Simulation summary

DFT-r2SCAN predicts that tetragonal Cr5Ge3 in I4/mcm has a formation enthalpy of 0.0 eV atom⁻¹. DFT-r2SCAN predicts that ScCo3C in Pm-3m (no spin) has a bulk modulus K of 230 GPa.